r2SCAN meta-GGA gives TcTl2Br6 (Fm-3m, no. 225) a crystallographic density Dx of 5.85 g cm⁻³, an energy above the lowest-energy combination of other phases of -75 meV atom⁻¹ and a cohesive energy of 2.88 eV/atom. r2SCAN meta-GGA gives Rh3Hf4B3 (Pm-3m, no. 221) a crystallographic density Dx of 11.84 g cm⁻³, an energy above the lowest-energy combination of other phases of 295 meV atom⁻¹, a cohesive energy of 6.74 eV/atom and a total DOS at the Fermi energy of 0.56 per eV per atom. r²SCAN+U gives pyrochlore Ni2Hg2OF6 a crystallographic density Dx of 7.74 g cm⁻³ and an energy above the lowest-energy combination of other phases of -42 meV atom⁻¹. r2SCAN meta-GGA gives Lu3Rh3As2 (P-62m) a crystallographic density Dx of 11.05 g cm⁻³, an energy above the lowest-energy combination of other phases of -14 meV atom⁻¹, a cohesive energy of 5.56 eV/atom and a total DOS at the Fermi energy of 0.27 per eV per atom. r²SCAN+rVV10 gives Zn4ThSrGe4 (P4/mmm, no. 123) a crystallographic density Dx of 7.30 g cm⁻³, an energy above the lowest-energy combination of other phases of 50 meV atom⁻¹, a cohesive energy of 3.53 eV/atom and a total DOS at the Fermi energy of 0.23 per eV per atom. r²SCAN+rVV10 predicts that Zn4CsAs3 (P4/mmm, no. 123) has a crystallographic density Dx of 5.65 g cm⁻³, an energy above the lowest-energy combination of other phases of -41 meV atom⁻¹ and a cohesive energy of 2.49 eV/atom. r²SCAN+U predicts that ilmenite-type TiCoO3 has a crystallographic density Dx of 4.96 g cm⁻³ and an energy above the lowest-energy combination of other phases of -5 meV atom⁻¹. Measurements on it find a density of 4.986 g/cm³ (X-ray). DFT (PBE) gives W2Ta (I4/mmm, no. 139) a crystallographic density Dx of 18.17 g cm⁻³, a cohesive energy of 8.42 eV/atom and a total DOS at the Fermi energy of 0.37 per eV per atom.